Computed values

Compound & System & Theory & Ionization potential (IP) [eV] \\
\hline
CuInTe2 & sheet & PBEsol+D3(BJ) & 4.4 \\
tungsten diselenide & nanosheet & PBE0@PBE & 5.7 \\